{"compound": "Mn5VTa4", "space_group": "#123", "system": "-1% biaxial strain in the (001) plane", "method": "r2SCAN meta-GGA", "lattice strain Δd/d0 of the (001) planes [%]": 0.537}
{"compound": "C2H4N2Se2", "space_group": "#14", "method": "DD-RSH-CAM+SOC", "calculated energy band gap [eV]": 3.60}